DFT results

- BaF2 (P-62m): PET-MAD-S 1.6 (machine-learned potential) energy difference ΔE with respect to the fluorite structure 25.96 meV/atom
- cotunnite-type calcium fluoride: HSE06 hybrid DFT (remark: doubtful: it includes the strain energy of another functional's geometry) energy difference ΔE with respect to the fluorite structure 53.98 meV/atom